Computed values

1. C19H13Br2N3O2 (space group C2/c, no. 15): r2SCAN with spin–orbit coupling SOC-corrected r2SCAN band gap 2.77 eV
2. NaAtBr2 (space group R-3m, no. 166): r2SCAN with spin–orbit coupling SOC-corrected r2SCAN band gap 0.66 eV
3. Ag2AsPSe4 (space group P1, no. 1): r2SCAN with spin–orbit coupling SOC-corrected r2SCAN band gap 1.60 eV
4. AgBiF4 (space group I41md, no. 109): r2SCAN with spin–orbit coupling SOC-corrected r2SCAN band gap 2.80 eV
5. AuAlS2 (space group C2/c, no. 15): r2SCAN with spin–orbit coupling SOC-corrected r2SCAN band gap 2.87 eV
6. RbBaCuCl4 (space group P21/m, no. 11): r2SCAN with spin–orbit coupling SOC-corrected r2SCAN band gap 3.15 eV
7. Ag2PoI4 (space group I4/m): r2SCAN with spin–orbit coupling SOC-corrected r2SCAN band gap 1.77 eV
8. GePH (space group Cmc21, no. 36): r2SCAN with spin–orbit coupling SOC-corrected r2SCAN band gap 1.57 eV
9. C10H8Br4N2Pt (space group Pc, no. 7): r2SCAN with spin–orbit coupling SOC-corrected r2SCAN band gap 2.14 eV
10. CaP4O11 (space group P21/c, no. 14): r2SCAN with spin–orbit coupling SOC-corrected r2SCAN band gap 6.28 eV
11. Na3TlF6 (space group R-3): r2SCAN with spin–orbit coupling SOC-corrected r2SCAN band gap 4.28 eV
12. NaCd2AlSe4 (space group I-42m): r2SCAN with spin–orbit coupling SOC-corrected r2SCAN band gap 1.85 eV